{"formula": "P42/nmc tetragonal Hf₀.₅Zr₀.₅O₂, La on 6.25% of cation sites, compensating O vacancies on 1.56% of O sites", "case": "clamped to the polar phase's (111) plane at -2% biaxial strain, in its own lowest orientation, one quasi-random Hf15Zr15La2O63 cell", "xc": "r2SCAN+rVV10", "remark": "the tetragonal cell is distorted, and is tetragonal only on average", "mean BEC of La [e]": 4.24, "mean BEC of Hf [e]": 5.19, "mean BEC of Zr [e]": 5.30, "mean BEC of O [e]": -2.63}
{"formula": "monoclinic ZrO₂ of space group P21/c doped with La (6.25% of cation sites) and Ga (6.25% of cation sites), compensated by vacancies on 3.12% of O sites", "case": "stress-free, one quasi-random Zr28La2Ga2O62 cell", "xc": "r2SCAN+rVV10", "mean BEC of La [e]": 4.26, "mean BEC of Zr [e]": 5.25, "mean BEC of Ga [e]": 3.49, "mean BEC of O [e]": -2.62}